DFT results

DFT (PBEsol) run on Na3TeF (Pm-3m), under 2 GPa finished: static dielectric constant = 9.1